DFT results

Crystal, Symmetry, Case, Method, Remark, ΔQ (+1/0) [amu^½ Å], ΔR_max between charge states +1 and 0 [Å]
monoclinic HfO2, P21/c, "Al on Hf's site next to Al on Hf's site, net spin 1 μB at charge +1 and 0 μB at charge 0", HSE06, the same atoms are lower as another defect, 3.48, 0.13